Compound  Space group  System  Theory  Remark  Result
Ga₃AlAs₄  #38  Si(Al) defect, site fraction 1/4  DFT (PBE)  -  mean distance from the doped site to its 4 nearest neighbours 2.439 Å; change in volume per atom 0.561 %
SiGe  #12  N(Ge) defect, -1% biaxial strain in the (112̄0) plane (cubic {110}), 5.56% N substitution  DFT (PBEsol)  doubtful  mean distance from the doped site to its 4 nearest neighbours 2.121 Å
MoSiC₂  #156  Ga(Si) defect (site 1 of 2), with 25% gallium  r2SCAN meta-GGA  doubtful  mean distance from the doped site to its 4 nearest neighbours 1.994 Å
Ag₂ZnSiO₄  #7  Ge(Si) defect, site fraction 1/4  r2SCAN meta-GGA  doubtful: two programs disagree under PBEsol  mean distance from the doped site to its 4 nearest neighbours 1.763 Å
Cu₃AgI₄  #215  Te(I) defect, with 6.25% tellurium  DFT (PBEsol)  doubtful  mean distance from the doped site to its 4 nearest neighbours 2.530 Å
Li2KAgF4  I-4  Mg substituting for K, 1 in 4  DFT (PBE)  -  mean distance from the doped site to its 4 nearest neighbours 1.961 Å; change in volume per atom 0.926 %
silicon (Si)  #2  Ga(Si) defect (site 1 of 4), site fraction 1/32  DFT (PBEsol)  doubtful  mean distance from the doped site to its 4 nearest neighbours 2.393 Å
Si4GeC3  P-43m  Ga substituting for Si, 6.25% Ga  DFT (PBE)  doubtful  mean distance from the doped site to its 4 nearest neighbours 2.166 Å
Si₂CGe  #25  Co(Si) defect (next to 2 Ge and 2 Si), site fraction 1/16  DFT (PBE)  -  mean distance from the doped site to its 4 nearest neighbours 2.326 Å; change in volume per atom -6.121 %
NbSi₇C₈  #156  Ga(Si) defect (site 6 of 7), with 4.76% gallium  DFT-LDA  doubtful  mean distance from the doped site to its 4 nearest neighbours 2.017 Å
sulvanite-type copper vanadium selenide  -  Pb(Cu) defect, site fraction 1/12  DFT (PBEsol)  -  mean distance from the doped site to its 4 nearest neighbours 2.799 Å; change in volume per atom 7.659 %
Ni₂TlSe₂  #139  Cl(Se) defect, site fraction 1/10  DFT (PBEsol)  -  mean distance from the doped site to its 4 nearest neighbours 3.081 Å; change in volume per atom 3.463 %
gallium(III) phosphide (GaP)  -  Fe(Ga) defect, site fraction 1/16  DFT (PBE)  doubtful  mean distance from the doped site to its 4 nearest neighbours 2.312 Å
Ge₃Si  #160  Bi(Ge) defect (next to 4 Ge), site fraction 1/21  r2SCAN meta-GGA  -  mean distance from the doped site to its 4 nearest neighbours 2.706 Å
HfSiC₂  #160  Ga(Si) defect, site fraction 1/7  DFT (PBEsol)  doubtful  mean distance from the doped site to its 4 nearest neighbours 2.129 Å
alpha-quartz silicon dioxide  -  Al(Si) defect, site fraction 1/9  DFT (PBE)  -  mean distance from the doped site to its 4 nearest neighbours 1.745 Å